Relaxed structures from a DFT study of SiHCl3 adsorbed on Si-terminated MnP-type RhSi(011) (axes b < a < c) precovered with 3.8 PF3 per nm²

They can include metastable forms and reference structures, such as a clean host or a free molecule. Learned potentials proposed many of the starting structures, and made any amorphous part.

A slab (Cl3F18HP6Rh48Si49), relaxed in rev-vdW-DF2 with the first 48 atoms held:
125
Lattice="13.2151 0 0 -5.5688 11.9845 0 0 0 25" pbc="T T F"
Si 12.645 1.027 6
Si 5.431 1.414 6
Si 7.949 4.023 6
Si 0.735 4.41 6
Si 3.253 7.019 6
Si 9.255 7.406 6
Si -1.443 10.016 6
Si 4.559 10.403 6
Rh 10.353 0.718 6.726
Rh 1.421 2.201 6.726
Rh 5.657 3.714 6.726
Rh 9.94 5.197 6.726
Rh 0.961 6.71 6.726
Rh 5.244 8.194 6.726
Rh -3.735 9.707 6.726
Rh 0.548 11.19 6.726
Rh 3.475 0.243 6.992
Rh 7.711 1.756 6.992
Rh -1.221 3.239 6.992
Rh 3.015 4.752 6.992
Rh 7.298 6.235 6.992
Rh -1.681 7.748 6.992
Rh 2.602 9.231 6.992
Rh 6.838 10.744 6.992
Si 3.701 2.543 7.718
Si 9.702 2.93 7.718
Si -0.995 5.539 7.718
Si 5.006 5.926 7.718
Si 7.524 8.535 7.718
Si 0.31 8.922 7.718
Si 2.828 11.531 7.718
Si -4.386 11.918 7.718
Si 0.161 2.173 8.795
Si 6.162 2.559 8.795
Si 8.68 5.169 8.795
Si 1.466 5.556 8.795
Si 3.984 8.165 8.795
Si -3.23 8.552 8.795
Si -0.712 11.161 8.795
Si 5.289 11.548 8.795
Rh 6.848 0.35 9.521
Rh 11.084 1.863 9.521
Rh 2.152 3.346 9.521
Rh 6.388 4.859 9.521
Rh -2.544 6.343 9.521
Rh 1.692 7.856 9.521
Rh 5.975 9.339 9.521
Rh -3.004 10.852 9.521
Rh 4.21 1.401 9.737
Rh 8.453 2.911 9.719
Rh -0.475 4.397 9.736
Rh 3.756 5.91 9.737
Rh 8.04 7.398 9.728
Rh -0.948 8.908 9.735
Rh 3.339 10.389 9.727
Rh 7.58 11.904 9.737
Si 9.163 0.679 10.514
Si 1.897 1.099 10.521
Si 4.459 3.677 10.506
Si 10.447 4.082 10.471
Si -0.266 6.699 10.482
Si 5.711 7.102 10.504
Si 8.287 9.67 10.534
Si 1.018 10.083 10.511
Si 5.583 0.462 11.615
Si 11.706 0.78 11.634
Si 0.927 3.439 11.637
Si 7.014 3.774 11.599
Si 9.436 6.492 11.632
Si 2.334 6.771 11.624
Si 4.713 9.467 11.62
Si -2.388 9.769 11.643
Rh 7.725 1.573 12.213
Rh 3.047 4.555 12.231
Rh 7.117 6.187 12.195
Rh 2.429 9.171 12.219
Rh 6.858 10.563 12.238
Rh 3.296 0.175 12.252
Rh -1.371 3.16 12.275
Rh -1.676 7.594 12.278
Rh 9.221 4.174 12.482
Rh 0.326 5.62 12.497
Rh 0.682 1.172 12.803
Rh 5.065 2.603 12.814
Rh 4.474 7.144 12.845
Rh -0.197 10.164 12.817
Rh 4.165 11.602 12.817
Rh 8.836 8.571 12.878
Si 9.921 1.989 13.004
Si 5.279 4.948 12.969
Si -1.984 5.34 13.015
Si 0.566 7.915 13.03
Si 6.499 8.351 12.98
Si 1.839 11.34 12.967
Si 2.742 2.354 13.055
Si -4.151 10.927 13.064
P 0.141 1.537 14.918
P 5.766 2.29 14.901
P 3.837 6.948 14.976
P 8.902 7.805 14.981
P -0.774 10.282 14.958
P 4.354 11.123 14.989
F 6.854 3.316 15.419
F 6.452 0.98 15.484
F 11.894 1.542 15.527
F 0.6 2.94 15.493
F -3.143 6.898 15.54
F 7.718 6.896 15.52
F 2.422 7.396 15.534
F 3.833 5.504 15.639
F -1.693 9.179 15.617
F 3.442 10.004 15.639
F -1.526 11.537 15.568
F 5.719 10.693 15.668
H 0.145 5.781 15.769
F 9.528 0.293 15.993
F 0.815 0.637 16.032
F 0.403 10.211 16.009
F 4.721 2.498 16.069
F 4.743 7.643 16.065
F 8.856 8.877 16.138
Si -0.125 5.593 17.212
Cl -1.799 4.433 17.422
Cl 1.47 4.689 18.111
Cl -0.44 7.409 18.093

A slab (Cl3F18HP6Rh48Si49), relaxed in rev-vdW-DF2 with the first 48 atoms held:
125
Lattice="13.2151 0 0 -5.5688 11.9845 0 0 0 25" pbc="T T F"
Si 12.645 1.027 6
Si 5.431 1.414 6
Si 7.949 4.023 6
Si 0.735 4.41 6
Si 3.253 7.019 6
Si 9.255 7.406 6
Si -1.443 10.016 6
Si 4.559 10.403 6
Rh 10.353 0.718 6.726
Rh 1.421 2.201 6.726
Rh 5.657 3.714 6.726
Rh 9.94 5.197 6.726
Rh 0.961 6.71 6.726
Rh 5.244 8.194 6.726
Rh -3.735 9.707 6.726
Rh 0.548 11.19 6.726
Rh 3.475 0.243 6.992
Rh 7.711 1.756 6.992
Rh -1.221 3.239 6.992
Rh 3.015 4.752 6.992
Rh 7.298 6.235 6.992
Rh -1.681 7.748 6.992
Rh 2.602 9.231 6.992
Rh 6.838 10.744 6.992
Si 3.701 2.543 7.718
Si 9.702 2.93 7.718
Si -0.995 5.539 7.718
Si 5.006 5.926 7.718
Si 7.524 8.535 7.718
Si 0.31 8.922 7.718
Si 2.828 11.531 7.718
Si -4.386 11.918 7.718
Si 0.161 2.173 8.795
Si 6.162 2.559 8.795
Si 8.68 5.169 8.795
Si 1.466 5.556 8.795
Si 3.984 8.165 8.795
Si -3.23 8.552 8.795
Si -0.712 11.161 8.795
Si 5.289 11.548 8.795
Rh 6.848 0.35 9.521
Rh 11.084 1.863 9.521
Rh 2.152 3.346 9.521
Rh 6.388 4.859 9.521
Rh -2.544 6.343 9.521
Rh 1.692 7.856 9.521
Rh 5.975 9.339 9.521
Rh -3.004 10.852 9.521
Rh 4.22 1.399 9.734
Rh 8.453 2.914 9.735
Rh -0.48 4.401 9.731
Rh 3.748 5.911 9.731
Rh 8.034 7.393 9.724
Rh -0.94 8.909 9.734
Rh 3.339 10.39 9.737
Rh 7.58 11.898 9.72
Si 9.157 0.681 10.502
Si 1.926 1.086 10.473
Si 4.429 3.703 10.473
Si 10.408 4.104 10.509
Si -0.233 6.676 10.526
Si 5.711 7.088 10.515
Si 8.29 9.667 10.517
Si 1.023 10.088 10.524
Si 5.619 0.438 11.637
Si 11.712 0.778 11.604
Si 0.914 3.493 11.635
Si 7.036 3.774 11.618
Si 9.406 6.473 11.618
Si 2.323 6.777 11.64
Si 4.715 9.446 11.618
Si -2.38 9.773 11.638
Rh 7.742 1.558 12.221
Rh -1.403 3.192 12.207
Rh 7.127 6.176 12.215
Rh -1.665 7.569 12.23
Rh 2.43 9.166 12.25
Rh 6.854 10.562 12.219
Rh 3.323 0.166 12.273
Rh 3.018 4.596 12.267
Rh 0.703 1.181 12.488
Rh 5.022 2.622 12.483
Rh 4.504 7.158 12.835
Rh 8.862 8.607 12.821
Rh -0.187 10.159 12.813
Rh 4.187 11.589 12.808
Rh 9.165 4.144 12.854
Rh 0.314 5.586 12.86
Si 9.974 1.95 12.973
Si 2.715 2.346 13.018
Si 5.264 4.912 13.012
Si -2.028 5.357 12.978
Si 0.551 7.933 13.032
Si 6.536 8.343 12.976
Si -4.164 10.979 13.012
Si 1.864 11.346 13.046
P 4.814 11.253 14.908
P 8.479 3.937 14.97
P 0.367 4.933 14.991
P 3.975 7.181 14.995
P 9.061 8.126 14.989
P -0.669 10.393 14.966
F 11.435 0.3 15.489
F 7.054 4.395 15.495
F 5.497 9.941 15.49
F 8.442 2.488 15.623
F 1.437 3.922 15.573
F -0.901 4.22 15.63
F 8.153 7.009 15.648
F 3.084 8.318 15.648
F -2.124 10.557 15.57
F 3.245 5.947 15.667
F -2.786 7.692 15.661
F -0.015 11.646 15.677
F 5.183 7.246 16.012
F -0.151 9.299 15.988
F 8.681 9.283 15.999
F 3.725 11.418 16.045
F 9.362 4.613 16.089
F 0.505 6.067 16.082
Cl 4.18 2.472 16.352
Cl 1.251 0.837 16.546
Si 2.784 1.665 17.622
H 2.25 2.73 18.492
Cl 3.672 0.216 18.753

A slab (Cl3F18HP6Rh48Si49), relaxed in rev-vdW-DF2 with the first 48 atoms held:
125
Lattice="13.2151 0 0 -5.5688 11.9845 0 0 0 25" pbc="T T F"
Si 12.645 1.027 6
Si 5.431 1.414 6
Si 7.949 4.023 6
Si 0.735 4.41 6
Si 3.253 7.019 6
Si 9.255 7.406 6
Si -1.443 10.016 6
Si 4.559 10.403 6
Rh 10.353 0.718 6.726
Rh 1.421 2.201 6.726
Rh 5.657 3.714 6.726
Rh 9.94 5.197 6.726
Rh 0.961 6.71 6.726
Rh 5.244 8.194 6.726
Rh -3.735 9.707 6.726
Rh 0.548 11.19 6.726
Rh 3.475 0.243 6.992
Rh 7.711 1.756 6.992
Rh -1.221 3.239 6.992
Rh 3.015 4.752 6.992
Rh 7.298 6.235 6.992
Rh -1.681 7.748 6.992
Rh 2.602 9.231 6.992
Rh 6.838 10.744 6.992
Si 3.701 2.543 7.718
Si 9.702 2.93 7.718
Si -0.995 5.539 7.718
Si 5.006 5.926 7.718
Si 7.524 8.535 7.718
Si 0.31 8.922 7.718
Si 2.828 11.531 7.718
Si -4.386 11.918 7.718
Si 0.161 2.173 8.795
Si 6.162 2.559 8.795
Si 8.68 5.169 8.795
Si 1.466 5.556 8.795
Si 3.984 8.165 8.795
Si -3.23 8.552 8.795
Si -0.712 11.161 8.795
Si 5.289 11.548 8.795
Rh 6.848 0.35 9.521
Rh 11.084 1.863 9.521
Rh 2.152 3.346 9.521
Rh 6.388 4.859 9.521
Rh -2.544 6.343 9.521
Rh 1.692 7.856 9.521
Rh 5.975 9.339 9.521
Rh -3.004 10.852 9.521
Rh 4.215 1.402 9.727
Rh 8.446 2.917 9.732
Rh -0.478 4.4 9.728
Rh 3.749 5.909 9.737
Rh 8.037 7.394 9.736
Rh -0.937 8.904 9.731
Rh 3.341 10.388 9.729
Rh 7.582 11.899 9.727
Si 9.132 0.703 10.449
Si 1.89 1.107 10.53
Si 4.43 3.703 10.478
Si 10.409 4.099 10.525
Si -0.235 6.672 10.514
Si 5.717 7.087 10.528
Si 8.287 9.666 10.499
Si 1.025 10.087 10.52
Si 5.621 0.439 11.63
Si 11.763 0.783 11.607
Si 0.917 3.452 11.644
Si 7.04 3.797 11.64
Si 9.408 6.437 11.626
Si 2.327 6.772 11.637
Si 4.734 9.411 11.616
Si -2.358 9.76 11.613
Rh 3.306 0.18 12.233
Rh 7.721 1.574 12.23
Rh -1.382 3.187 12.211
Rh 7.127 6.178 12.245
Rh -1.67 7.556 12.219
Rh 6.87 10.543 12.206
Rh 3.011 4.58 12.283
Rh 2.432 9.16 12.252
Rh 5.028 2.628 12.483
Rh 4.169 11.599 12.451
Rh 0.668 1.16 12.846
Rh 0.329 5.606 12.829
Rh 4.5 7.169 12.831
Rh 8.868 8.584 12.822
Rh -0.191 10.172 12.785
Rh 9.185 4.128 12.865
Si 9.978 1.901 12.956
Si 2.743 2.34 13.046
Si 5.253 4.922 13.05
Si -2.008 5.338 13.008
Si 0.54 7.954 13
Si 6.539 8.356 13.028
Si -4.13 10.932 12.959
Si 1.901 11.343 13.03
P 3.939 7.594 14.936
P -0.737 10.528 14.911
P -0.044 1.011 14.964
P 8.553 3.887 14.998
P 0.473 5.187 15.01
P 9.128 8.052 14.965
F 11.753 1.526 15.457
F 2.468 7.591 15.531
F 4.365 9.012 15.498
F -2.213 10.576 15.495
F -0.239 11.902 15.521
F 8.48 2.428 15.619
F 7.167 4.391 15.573
F 8.25 6.894 15.596
F -2.698 7.617 15.589
F -0.445 4.089 15.688
F 1.824 4.801 15.733
F 7.505 11.572 15.652
F 0.05 6.378 15.96
F 8.754 9.149 16.035
F -0.12 9.586 16.024
F 0.845 1.697 16.076
F 9.502 4.504 16.101
F 4.61 6.722 16.076
Cl 4.307 2.909 16.206
Si 4.532 2.154 18.102
Cl 3.273 0.565 18.347
Cl 6.468 1.556 18.359
H 4.201 3.208 19.08

A slab (Cl3F18HP6Rh48Si49), relaxed in rev-vdW-DF2 with the first 48 atoms held:
125
Lattice="13.2151 0 0 -5.5688 11.9845 0 0 0 25" pbc="T T F"
Si 12.645 1.027 6
Si 5.431 1.414 6
Si 7.949 4.023 6
Si 0.735 4.41 6
Si 3.253 7.019 6
Si 9.255 7.406 6
Si -1.443 10.016 6
Si 4.559 10.403 6
Rh 10.353 0.718 6.726
Rh 1.421 2.201 6.726
Rh 5.657 3.714 6.726
Rh 9.94 5.197 6.726
Rh 0.961 6.71 6.726
Rh 5.244 8.194 6.726
Rh -3.735 9.707 6.726
Rh 0.548 11.19 6.726
Rh 3.475 0.243 6.992
Rh 7.711 1.756 6.992
Rh -1.221 3.239 6.992
Rh 3.015 4.752 6.992
Rh 7.298 6.235 6.992
Rh -1.681 7.748 6.992
Rh 2.602 9.231 6.992
Rh 6.838 10.744 6.992
Si 3.701 2.543 7.718
Si 9.702 2.93 7.718
Si -0.995 5.539 7.718
Si 5.006 5.926 7.718
Si 7.524 8.535 7.718
Si 0.31 8.922 7.718
Si 2.828 11.531 7.718
Si -4.386 11.918 7.718
Si 0.161 2.173 8.795
Si 6.162 2.559 8.795
Si 8.68 5.169 8.795
Si 1.466 5.556 8.795
Si 3.984 8.165 8.795
Si -3.23 8.552 8.795
Si -0.712 11.161 8.795
Si 5.289 11.548 8.795
Rh 6.848 0.35 9.521
Rh 11.084 1.863 9.521
Rh 2.152 3.346 9.521
Rh 6.388 4.859 9.521
Rh -2.544 6.343 9.521
Rh 1.692 7.856 9.521
Rh 5.975 9.339 9.521
Rh -3.004 10.852 9.521
Rh 4.213 1.399 9.73
Rh 8.456 2.911 9.728
Rh -0.481 4.399 9.73
Rh 3.751 5.914 9.732
Rh 8.042 7.396 9.728
Rh -0.947 8.905 9.739
Rh 3.342 10.39 9.735
Rh 7.582 11.899 9.731
Si 4.434 3.699 10.447
Si 9.16 0.678 10.499
Si 1.897 1.098 10.521
Si 10.412 4.103 10.53
Si -0.268 6.7 10.481
Si 5.714 7.096 10.523
Si 8.285 9.668 10.517
Si 1.022 10.083 10.524
Si 5.604 0.423 11.613
Si 11.731 0.771 11.614
Si 0.924 3.437 11.63
Si 7.065 3.777 11.605
Si 9.439 6.448 11.644
Si 2.34 6.792 11.639
Si 4.713 9.434 11.626
Si -2.374 9.768 11.64
Rh 7.742 1.553 12.206
Rh -1.389 3.174 12.24
Rh 3.024 4.57 12.231
Rh 7.138 6.182 12.207
Rh 2.431 9.172 12.242
Rh 6.852 10.554 12.224
Rh 3.302 0.169 12.255
Rh -1.685 7.579 12.29
Rh 5.04 2.61 12.449
Rh 0.33 5.625 12.489
Rh 0.682 1.187 12.79
Rh 9.184 4.152 12.836
Rh 8.848 8.6 12.832
Rh -0.195 10.165 12.821
Rh 4.171 11.577 12.822
Si 5.281 4.898 12.95
Rh 4.489 7.126 12.859
Si 9.958 1.939 12.96
Si 2.773 2.356 13.031
Si -1.954 5.336 13.049
Si 6.512 8.333 13.006
Si -4.157 10.95 13.017
Si 1.843 11.351 13.021
Si 0.558 7.917 13.055
P 0.134 1.575 14.909
P 8.458 4.006 14.949
P -0.731 10.61 14.928
P 3.85 6.873 14.989
P 8.995 8.139 15.008
P 4.414 11.029 14.965
F 5.154 0.088 15.445
F 7.019 4.477 15.425
F 11.881 1.555 15.512
F 0.56 2.992 15.479
F 2.432 7.311 15.546
F 3.842 5.411 15.605
F 3.504 9.888 15.58
F -2.174 10.484 15.57
F 5.791 10.558 15.591
F 8.409 2.589 15.655
F 8.007 7.091 15.667
F -2.891 7.64 15.703
F 9.628 0.143 16.038
F 0.819 0.698 16.035
H -0.146 5.657 16.035
F 8.658 9.33 15.988
F 9.313 4.74 16.053
F 4.754 7.53 16.103
F 0.058 9.829 16.055
Si -0.133 5.543 17.511
Cl -1.46 4.105 18.102
Cl 1.736 5.025 18.153
Cl -0.659 7.342 18.323

A slab (F18P6Rh48Si48), relaxed in rev-vdW-DF2 with the first 48 atoms held:
120
Lattice="13.2151 0 0 -5.5688 11.9845 0 0 0 25" pbc="T T F"
Si 12.645 1.027 6
Si 5.431 1.414 6
Si 7.949 4.023 6
Si 0.735 4.41 6
Si 3.253 7.019 6
Si 9.255 7.406 6
Si -1.443 10.016 6
Si 4.559 10.403 6
Rh 10.353 0.718 6.726
Rh 1.421 2.201 6.726
Rh 5.657 3.714 6.726
Rh 9.94 5.197 6.726
Rh 0.961 6.71 6.726
Rh 5.244 8.194 6.726
Rh -3.735 9.707 6.726
Rh 0.548 11.19 6.726
Rh 3.475 0.243 6.992
Rh 7.711 1.756 6.992
Rh -1.221 3.239 6.992
Rh 3.015 4.752 6.992
Rh 7.298 6.235 6.992
Rh -1.681 7.748 6.992
Rh 2.602 9.231 6.992
Rh 6.838 10.744 6.992
Si 3.701 2.543 7.718
Si 9.702 2.93 7.718
Si -0.995 5.539 7.718
Si 5.006 5.926 7.718
Si 7.524 8.535 7.718
Si 0.31 8.922 7.718
Si 2.828 11.531 7.718
Si -4.386 11.918 7.718
Si 0.161 2.173 8.795
Si 6.162 2.559 8.795
Si 8.68 5.169 8.795
Si 1.466 5.556 8.795
Si 3.984 8.165 8.795
Si -3.23 8.552 8.795
Si -0.712 11.161 8.795
Si 5.289 11.548 8.795
Rh 6.848 0.35 9.521
Rh 11.084 1.863 9.521
Rh 2.152 3.346 9.521
Rh 6.388 4.859 9.521
Rh -2.544 6.343 9.521
Rh 1.692 7.856 9.521
Rh 5.975 9.339 9.521
Rh -3.004 10.852 9.521
Rh 4.22 1.4 9.735
Rh 8.453 2.914 9.735
Rh -0.48 4.402 9.73
Rh 3.748 5.914 9.733
Rh 8.035 7.393 9.725
Rh -0.94 8.906 9.735
Rh 3.337 10.39 9.739
Rh 7.58 11.899 9.719
Si 9.157 0.681 10.502
Si 1.927 1.086 10.47
Si 4.428 3.705 10.473
Si 10.409 4.104 10.508
Si -0.231 6.675 10.536
Si 5.712 7.088 10.513
Si 8.29 9.667 10.513
Si 1.021 10.085 10.529
Si 5.622 0.439 11.633
Si 11.71 0.777 11.601
Si 0.915 3.497 11.633
Si 7.037 3.773 11.618
Si 9.411 6.47 11.619
Si 2.309 6.782 11.649
Si 4.708 9.442 11.618
Si -2.376 9.77 11.635
Rh 7.744 1.558 12.223
Rh -1.4 3.192 12.204
Rh 7.128 6.174 12.213
Rh -1.66 7.571 12.241
Rh 6.849 10.558 12.213
Rh 3.323 0.164 12.275
Rh 3.018 4.599 12.269
Rh 2.423 9.168 12.261
Rh 0.702 1.178 12.482
Rh 5.019 2.621 12.481
Rh 9.17 4.144 12.85
Rh 4.501 7.155 12.827
Rh 8.86 8.604 12.813
Rh -0.19 10.175 12.828
Rh 4.188 11.588 12.806
Rh 0.321 5.587 12.873
Si 9.977 1.949 12.972
Si 2.713 2.346 13.011
Si 5.267 4.909 13.009
Si -2.02 5.355 12.983
Si 6.533 8.34 12.97
Si -4.169 10.976 12.997
Si 0.542 7.945 13.073
Si 1.866 11.349 13.059
P -0.749 10.596 14.933
P 4.84 11.249 14.899
P 8.494 3.933 14.969
P 0.399 4.864 14.989
P 3.978 7.159 14.99
P 9.057 8.121 14.982
F 5.208 0.043 15.486
F 11.505 0.26 15.459
F 1.456 3.814 15.523
F 7.072 4.387 15.501
F 5.479 9.915 15.479
F -2.215 10.549 15.536
F 8.464 2.483 15.619
F -0.876 4.152 15.613
F 8.165 6.984 15.629
F 3.273 5.905 15.652
F -2.787 7.71 15.662
F 3.068 8.274 15.653
F 5.188 7.237 16.003
F 8.643 9.265 15.991
F 3.771 11.46 16.047
F 9.384 4.608 16.084
F 0.564 5.96 16.113
F -0.044 9.746 16.066
